Simulation summary

hydroxylated monoclinic HfO₂(1̄11) surface (2.3 terminal OH/nm², 2.3 bridging OH/nm²), Cr atom (in C5CrO5; bonded to 5 C, and to O of the surface) of the adsorbed product of the step Cr(CO)6 → Cr(CO)5* + CO, adsorbate coverage of 0.76 per nm² by r²SCAN ΔSCF on r²SCAN+rVV10 geometries (remark: its lab check passed, but had no case like this; its calibration, in a metal, may not carry over; the product may have lower forms; less sure for a transition metal in a compound) => EB(Cr 2p3/2) (adsorbate-free surface E_vac = 0, calibrated to one experimental line) 580.34 eV